Calculated properties

Calculations on tetragonal CdKCl₂Br in #123 with MS2 yield a volume of 29.4 Å³ per atom.

Calculations on orthorhombic MoTi₅ in #65 with PET-MAD-S 1.6 (machine-learned potential) (remark: without LO-TO splitting) yield a highest zone-center phonon frequency of 250 cm⁻¹.

With r2SCAN, we obtain for hexagonal SnTaSe₂ in #187 (under uniaxial strain of -1.5% in the [11̄00] direction) a density of states within about 0.2 eV of the Fermi level of 0.386 states/eV per atom, a mean Fermi velocity of 5.510 10⁵ m/s, an energy relative to the unstrained cell of 1.912 meV/atom and a uniaxial stress, positive in tension of -1.846 GPa.

With HSE06, we obtain for Ba2HfZrN4 in I-4 a theoretical smallest direct gap of 3.144 eV.

With PBEsol, we obtain for AuAg2 in C2/m (remark: without LO-TO splitting) a highest zone-center phonon frequency of 169 cm⁻¹.

With PBEsol, we obtain for orthorhombic Cu₃Ru₅ in #38 a bulk modulus of 261 GPa.

With r²SCAN+rVV10, we obtain for rhombohedral PtFeF₆ in #148 a formation energy of -1.95 eV per atom.

With r2SCAN, we obtain for tetragonal ordered Sn₀.₁Si₀.₉ in #82 a theoretical band gap of 0.77 eV.

Calculations on rhombohedral Zn₄S₂SeTe in #160 with PBEsol yield a density of states within about 0.2 eV of the Fermi level of 0.181 states/eV per atom.

With r²SCAN+SOC, we obtain for MoSi2-type AlAu₂ in #139 (+2% biaxial strain parallel to (110)) a theoretical band gap of 0.00 eV. Experiment gives unstrained AlAu2 (phase not stated) a band gap of 0 eV (metallic, no gap).

With rVV10, we obtain for monoclinic ordered Zr₀.₅Ti₀.₅Se₂ in #10 (-1.5% biaxial strain parallel to (100)) a longest distance from Zr to its first shell of neighbours of 2.693 Å and a strain normal to the (100) plane of 1.123 %.

Calculations on tetragonal Zn₃BeSe₄ in #121 with HSE06 yield a lowest optical phonon at the zone centre (negative if imaginary) of 81.03 cm⁻¹.

With r²SCAN+D3(BJ), we obtain for Sn2TiSe4S2 in C2/m a density of 5.104 g/cm³, a mean distance to the nearest neighbour of 2.562 Å, a lattice constant a of 13.59 Å, a lattice constant b of 3.692 Å, a lattice constant c of 8.994 Å and a β of the conventional cell of 106.4 °.

Calculations on tetragonal Ru₂SiP in #123 with PBEsol yield a density of states within about 0.2 eV of the Fermi level of 0.538 states/eV per atom, a shear modulus (Hill average) of 133.0 GPa, a Young's modulus (Hill average) of 343.0 GPa, an elastic constant C11 of 451.5 GPa, an elastic constant C12 of 180.2 GPa and an elastic constant C13 of 184.2 GPa.

Calculations on rhombohedral BaRaSe₂ in #166 (keeping the RaSrSe₂ lattice) with PBEsol yield a lowest optical phonon at the zone centre (negative if imaginary) of 74.05 cm⁻¹.

With HSE06, we obtain for monoclinic LaHSe₂ in #11 a theoretical smallest direct gap of 2.907 eV.